Simulation summary

PET-OMat-S (machine-learned potential) run on Hf4CN3 (Cmmm), +1.5% uniaxial strain along [010] finished: E_strain = 3.504 meV/atom, uniaxial stress (tension positive) = 6.180 GPa
GGA-PBE run on wurtzite AlSb (P63mc, no. 186), relaxed from Cmc2_1 finished: mass per unit volume = 4.099 g cm⁻³, average nearest-neighbor distance ⟨dNN⟩ = 2.692 Å, unit-cell edge length a = 4.389 Å, unit-cell parameter c = 7.223 Å, minimum pair distance r_min around Al sites = 2.692 Å; vs experiment: AlSb (F-43m): density 4.26 g/cm³ (300 K)